Calculated properties

DFT (PBEsol) run on Co2GeNiSi(11-20) slab (space group P3m1, No. 156), 7.6 Å slab finished: average DOS within approximately ±0.2 eV of the Fermi level = 1.015 states/eV per atom
DFT-LDA run on Ge3C (space group R3m), (11-20) surface, 5.4 Å film finished: average DOS within approximately ±0.2 eV of the Fermi level = 0.437 states/eV per atom
r2SCAN meta-GGA run on GaMnNi2 (space group I4/mmm, No. 139) finished: average DOS within approximately ±0.2 eV of the Fermi level = 0.375 states/eV per atom, ⟨v_F⟩ = 6.352 10⁵ m/s, spin polarisation near the Fermi level = 2.05 %, highest spin moment of any atom = 3.502 Bohr magnetons [experiment: GaMnNi2 (L2_1, Fm-3m): ordered moment 2.74 μB (for Mn, extrapolated to 0 K, polarised neutron scattering)]
DFT (PBE) run on Ag3Mg(100) slab (space group I4/mmm, No. 139), 6.1 Å slab (remark: doubtful) finished: average DOS within approximately ±0.2 eV of the Fermi level = 0.314 states/eV per atom
RPBE run on AsGaMo(100) slab (space group I4mm, No. 107), 4.9 Å slab finished: average DOS within approximately ±0.2 eV of the Fermi level = 0.541 states/eV per atom
DFT-LDA run on COV2(11-20) slab (space group R-3m, No. 166), 4.4 Å slab finished: average DOS within approximately ±0.2 eV of the Fermi level = 0.815 states/eV per atom
PW91 run on CNZr2 (space group P4/mmm, No. 123) finished: average DOS within approximately ±0.2 eV of the Fermi level = 0.249 states/eV per atom, ⟨v_F⟩ = 7.989 10⁵ m/s
r2SCAN meta-GGA run on Al6Co, (001)-oriented film, thickness ≈ 13 Å, Ti substituted for the outermost Al finished: average DOS within approximately ±0.2 eV of the Fermi level = 0.473 states/eV per atom, spin polarisation near the Fermi level = -2.51 %, highest spin moment of any atom = 0.365 Bohr magnetons
DFT (PBEsol) run on CoMn2Ni (space group P4/mmm, No. 123) finished: average DOS within approximately ±0.2 eV of the Fermi level = 0.860 states/eV per atom, ⟨v_F⟩ = 2.486 10⁵ m/s, spin polarisation near the Fermi level = 47.09 %, highest spin moment of any atom = 3.090 Bohr magnetons
DFT-LDA run on AgAuSSe (space group R3m, No. 160) finished: average DOS within approximately ±0.2 eV of the Fermi level = 0.770 states/eV per atom, ⟨v_F⟩ = 4.897 10⁵ m/s
DFT (PBEsol) run on N5Ti4V(001) slab (space group Immm, No. 71), 14.8 Å slab finished: average DOS within approximately ±0.2 eV of the Fermi level = 0.463 states/eV per atom
DFT-LDA run on In (indium metal) (space group I4/mmm, No. 139), (100) surface, 10.1 Å slab finished: average DOS within approximately ±0.2 eV of the Fermi level = 0.545 states/eV per atom
revPBE run on GePt2Si (space group P21/m, No. 11) finished: average DOS within approximately ±0.2 eV of the Fermi level = 0.240 states/eV per atom
WC run on B2CoFe(100) slab (space group Pmn21, No. 31), 7.5 Å slab finished: average DOS within approximately ±0.2 eV of the Fermi level = 0.624 states/eV per atom, spin polarisation near the Fermi level = -46.61 %, highest spin moment of any atom = 2.210 Bohr magnetons
DFT (PBEsol) run on AgCuIn4, (100) film, about 10 Å thick, with Pd for the outermost In (remark: doubtful) finished: average DOS within approximately ±0.2 eV of the Fermi level = 0.289 states/eV per atom
DFT (PBE) run on LaNi2Si (space group R-3m, No. 166) finished: average DOS within approximately ±0.2 eV of the Fermi level = 0.723 states/eV per atom, ⟨v_F⟩ = 4.253 10⁵ m/s
r2SCAN meta-GGA run on CoFe3NiPd(010) slab (space group Cm, No. 8), 7.2 Å slab finished: average DOS within approximately ±0.2 eV of the Fermi level = 0.758 states/eV per atom, spin polarisation near the Fermi level = -63.31 %, highest spin moment of any atom = 3.159 Bohr magnetons
DFT (PBE) run on AuLi2NiO4(100) slab (space group I-4m2, No. 119), 4.3 Å slab (remark: doubtful) finished: average DOS within approximately ±0.2 eV of the Fermi level = 0.300 states/eV per atom
DFT (PBEsol) run on NNbTa(11-20) slab (space group P3m1, No. 156), 6.2 Å slab finished: average DOS within approximately ±0.2 eV of the Fermi level = 0.726 states/eV per atom
DFT (PBE) run on FeSb2 (iron diantimonide) (space group Pnnm, No. 58) (remark: doubtful) finished: average DOS within approximately ±0.2 eV of the Fermi level = 0.403 states/eV per atom
DFT (PBE) run on TiSi (titanium monosilicide) (space group Cmmm, No. 65), (010) surface, 8.3 Å slab finished: average DOS within approximately ±0.2 eV of the Fermi level = 0.848 states/eV per atom
DFT (PBE) run on Al2Si2Sr (space group P-3m1, No. 164) finished: average DOS within approximately ±0.2 eV of the Fermi level = 0.134 states/eV per atom
WC run on AsNb2P (space group Imm2, No. 44) (remark: doubtful) finished: average DOS within approximately ±0.2 eV of the Fermi level = 0.177 states/eV per atom, ⟨v_F⟩ = 3.105 10⁵ m/s
DFT-LDA run on rock-salt NbC (space group Fm-3m) finished: average DOS within approximately ±0.2 eV of the Fermi level = 0.371 states/eV per atom, ⟨v_F⟩ = 8.029 10⁵ m/s
r2SCAN meta-GGA run on ZrHfC2 (space group R-3m), (10-10) surface, 5.7 Å film finished: average DOS within approximately ±0.2 eV of the Fermi level = 0.636 states/eV per atom
DFT-LDA run on CoSe (cobalt monoselenide) (space group P63/mmc, No. 194), (10-10) surface, 12.3 Å slab finished: average DOS within approximately ±0.2 eV of the Fermi level = 0.863 states/eV per atom
r²SCAN+D3(BJ) run on β-LiPb(110) slab, 12.4 Å slab (remark: doubtful: the k-mesh, or the interpolation on it, may be too coarse) finished: average DOS within approximately ±0.2 eV of the Fermi level = 0.247 states/eV per atom
revPBE run on CoCu2Ti(110) slab (space group Pmmm, No. 47), 4.3 Å slab (remark: doubtful) finished: average DOS within approximately ±0.2 eV of the Fermi level = 1.049 states/eV per atom, spin polarisation near the Fermi level = -41.60 %, highest spin moment of any atom = 1.028 Bohr magnetons
optB88-vdW run on B2 nickel monoaluminide finished: average DOS within approximately ±0.2 eV of the Fermi level = 0.414 states/eV per atom
DFT-LDA run on fcc technetium(001) slab, 3.9 Å slab finished: average DOS within approximately ±0.2 eV of the Fermi level = 1.288 states/eV per atom
r²SCAN+D3(BJ) run on HfSe2Te2Ti (space group Pm, No. 6), two-dimensional (2D) nanosheet, layer count 2 finished: average DOS within approximately ±0.2 eV of the Fermi level = 0.264 states/eV per atom
r²SCAN+SOC run on AsGaInSb (space group R3m, No. 160) finished: average DOS within approximately ±0.2 eV of the Fermi level = 0.057 states/eV per atom